At the ωB97M-V//ωB97X-D3(BJ) level, the gas-phase dissociative ionization e⁻ + SnMe3Br → SnMe2Br + CH3⁺ + 2 e⁻ (remark: not checked against measurements) shows a thermochemical threshold energy at 0 K of 12.67 eV. At the r2SCAN-D4//ωB97X-D3(BJ) level, the gas-phase ion-pair formation e⁻ + InH3(SMe2) → InH3⁻ + Me2S⁺ + e⁻ (remark: not checked against measurements) shows a thermochemical threshold energy at 0 K of 8.42 eV.